First-principles data

crystal  symmetry  case  functional  remark  result  experiment
trigonal Ge₅As₂Te₈  P3̄m1  -  HSE06  -  calculated direct band gap 0.36 eV  -
orthorhombic Pd₂S₃  Pmmn  -  r2SCAN+rVV10  -  calculated direct band gap 0.58 eV  -
CsHoTe2  R-3m  no spin  r2SCAN+rVV10  4f levels left out  calculated direct band gap 2.26 eV  -
AgCdGaTe3  Cc  -  HSE06  -  calculated direct band gap 1.10 eV; calculated band gap with SOC 0.91 eV  -
trigonal Rb₃Y(BO₃)₂  P3̄m1  -  HSE06  -  calculated direct band gap 4.36 eV  -
orthorhombic SrSn₂O₃  Pcca  -  r2SCAN+rVV10  -  calculated direct band gap 2.43 eV  -
Zr2MoO6  P-1  -  r2SCAN+U  -  calculated direct band gap 1.52 eV; calculated band gap with SOC 1.50 eV  -
Bi2S3  R-3m  -  HSE06  -  calculated direct band gap 1.28 eV; calculated band gap with SOC 0.61 eV  Bi2S3 (Pnma): smallest direct gap 1.7 eV (electrodeposited film); Bi2S3 (orthorhombic, Pnma): band gap 1.3 eV
monoclinic PbTi₂O₆  C2/m  -  B3LYP  -  calculated direct band gap 2.76 eV; calculated band gap with SOC 2.48 eV; density 5.99 g cm⁻³; ΔE vs. competing phases 53 meV per atom  -
orthorhombic Zn₇P₁₀  Fdd2  -  HSE06  -  calculated direct band gap 2.31 eV  -
trigonal Ti₂SnO₆  P3̄1m  -  r2SCAN  -  calculated direct band gap 2.86 eV  -
orthorhombic Mg₂CdTe₃  Cmc2₁  -  r2SCAN+rVV10  -  calculated direct band gap 2.46 eV  -